## hexagonal NbWS2Te2 (space group P-6m2), Re on the W site (ReW), 1 in 4
optB88-vdW results
remark: doubtful: the cells may differ in a second way, such as a distortion that only some of them made, so their differences needn't come from the stated change
ΔE_sub: 1.47 eV

## NbSe2 (space group P63/mmc), neutral Se vacancy (site 2 of 2), 36-atom cell
vdW-DF-C09 results
N(E) within ~0.4 eV of EF: 0.569 states/eV per atom

## dirhodium trisulfide (Rh2S3), (0001) film, about 8 Å thick
WC results
ionisation energy: 5.16 eV

## A-type gadolinium sesquioxide
DFT-HSE06 results
max. atomic spin moment ms: 6.844 Bohr magnetons

## monoclinic Cd2P3I(001) (space group C2/c), 7.4 Å film
PBE+D3(BJ) results
remark: doubtful: it includes the strain energy of another functional's geometry
γ_surf: 0.88 J/m^2

## mercury(II) sulfate (HgSO4), sheet
DFT-PBE results
lattice parameter a: 5.263 Å
lattice parameter b: 6.403 Å
vertical height h between the lowest and highest atoms: 3.752 Å

## orthorhombic ordered Ta0.5Nb0.5N(100) (space group Imm2), 8.9 Å film
WC results
remark: doubtful: it includes the strain energy of another functional's geometry
γ_surf: 3.44 J/m^2

## sinoite (disilicon dinitride oxide), neutral missing N atom (VN), 40-atom cell
DFT-PBE results
net spin magnetic moment per cell: 1 Bohr magnetons
max. atomic spin moment ms: 0.060 Bohr magnetons

## Pb2ZnO3 (space group P4mm), Ag substituting for Zn (site 1 of 2), 1 in 4
rev-vdW-DF2 results
calculated energy of the lowest unoccupied state relative to the highest occupied state: 0.000 eV

## In2GaN3 (space group Pm)
DFT-PBEsol results
lattice parameter a: 5.926 Å
lattice parameter b: 3.398 Å
c-axis lattice parameter: 8.365 Å

## orthorhombic Sn3Ge2Pb(010) (space group Imm2), 13.4 Å film
DFT-PBEsol results
γ_surf: 0.72 J/m^2

## Y6TaNbO14 (space group C2/m)
revPBE results
remark: doubtful: it includes the strain energy of another functional's geometry
energy relative to the composition-weighted average of Y3TaO7 and Y3NbO7 in their Cmcm forms: -0.026 meV per atom

## rhombohedral ordered LiTa0.5Nb0.5O3(11-20) (space group R-3), 5.2 Å film
DFT-PBEsol results
electron affinity (EA): 3.55 eV

## orthorhombic ordered Sn0.5Si0.5 (space group Pmma)
DFT-PBEsol results
remark: doubtful: it includes the strain energy of another functional's geometry
formation energy from the elements: 0.15 eV/atom

## trigonal Cd2ZnSeTe2(11-20) (space group P3m1), 8.8 Å film
HSE06@PBE results
calculated bandgap energy: 2.16 eV

## rhombohedral ordered AlP0.5Sb0.5(11-20) (space group R3m), 4.1 Å film
DFT-PBEsol results
ionisation energy: 5.57 eV

## Pt3NiSi4 (space group P21/m), Cu substituting for Si (next to 1 Ni, 5 Pt and 2 Si), 12.5% Cu
DFT-r2SCAN results
N(E) within ~0.4 eV of EF: 0.252 states/eV per atom

## monoclinic YInSc5N7 (yttrium indium scandium nitride) (space group Cm)
DFT-PBE results
formation energy from the elements: -1.76 eV/atom

## 3R-Nb2CS2, sheet, 3 layers
r2SCAN+D3(BJ) results
cleaving energy: 0.52 J/m^2

## rhombohedral CoNiSi4 (cobalt nickel silicide) (space group R-3m), Cu on the Ni site (CuNi), 1 in 4
PET-OMat-S (machine-learned potential) results
ΔE_sub: 1.52 eV

## NaAgSc2Te3Se (space group P4/mmm)
PET-MAD-S 1.6 (machine-learned potential) results
formation energy from the elements: -1.10 eV/atom

## O3-type sodium chromium oxide
DFT-PBEsol results
remark: not the ground state
max. atomic spin moment ms: 2.423 Bohr magnetons

## trigonal In3AlGa2N6 (indium aluminum gallium nitride) (space group P31m)
DFT-r2SCAN results
empirical Vickers hardness estimate: 11.60 GPa
polycrystalline longitudinal sound velocity: 6.537 km/s
transverse elastic wave velocity in the polycrystal: 3.518 km/s
Debye temperature (elastic): 493.9 K

## tetragonal lithium orthoantimonate (Li3SbO4) (space group I4/mmm), (100) face, 8.3 Å film
MACE-MPA-0 (machine-learned potential) results
γ_surf: 0.47 J/m^2